Simulation summary

Task: estimate the r2SCAN+rVV10 result for HfCl4 adsorbed on a full inhibitor layer of butanal (bound by butanal → C4H7O* + ½ H2; 5.6 per nm²) on bare TiN(100) (1.78 nm² cell) (remark: not checked against measurements).
Answer: molecular adsorption energy (negative if bound) -0.41 eV

Q: What does DFT-HSE06 give for Ge_Sb in aluminium antimonide (AlSb) in #216 (remark: not checked against measurements)?
A: The most positive stable charge is 0.00 e and the q_min (lowest stable charge state) is -1 e.

Q: What does DFT-r2SCAN give for a Ga atom (bonded to 4 O; 2.54 Å from the defect) at interstitial H (charge -1; as a hydroxyl; nearest metals Zn at 2.4 Å, Ga at 2.5 Å, In at 2.6 Å, In at 2.7 Å and Zn at 3.0 Å) in amorphous InGaZnO4 (cooled at 3 K/ps) (remark: not checked against measurements; a learned potential made the glass; it may ionize in a larger cell; metals trap two of the electrons, and in HSE06 such forms are almost never as stable as charge +1; includes a lasting rearrangement of the glass; without the cell's charged background, about 0.2 eV higher per unit of positive charge; with the core hole its sign may differ)?
A: The initial-state contribution to the Ga 1s binding energy shift from the average over Ga atoms in the defect-free film is 0.80 eV and the Ga 1s binding energy shift in the initial-state approximation, relative to the same atom without the defect is 0.39 eV.

Q: What does scalar-relativistic r2SCAN give for an isolated B⁰–Mg⁰ atom pair (lowest-energy electronic state found)?
A: The energy difference ΔE between the second-lowest and lowest electronic configurations found at a separation of 1.2 Å is 0.88 eV, the energy difference ΔE between the second-lowest and lowest electronic configurations found at a separation of 1.8 Å is 0.39 eV, the energy difference ΔE between the second-lowest and lowest electronic configurations found at a separation of 2 Å is 0.10 eV and the energy difference ΔE between the second-lowest and lowest electronic configurations found at a separation of 2.2 Å is 0.48 eV.